DFT results

amorphous InGaZnO4 of low density (5.53 g/cm³), Zn atom (with a share of the trapped electrons; neighbours O at 1.96, 2.09 and 2.34 Å; nearest metal Zn at 2.49 Å; 2.47 Å from the defect) at interstitial H (charge -1; as a hydroxyl; nearest metals Ga at 2.4 Å, Zn at 2.5 Å, Zn at 2.5 Å, Zn at 2.9 Å and Ga at 3.1 Å) by LAK ΔSCF on r2SCAN geometries (remark: not checked against measurements; a learned potential made the glass; it may ionize in a larger cell; metals trap two of the electrons, and in HSE06 such forms are almost never as stable as charge +1; includes a lasting rearrangement of the glass; without the cell's charged background, about 0.2 eV higher per unit of positive charge) -> Zn 2p core-level shift (CLS) from the mean Zn binding energy in the pristine film -0.22 eV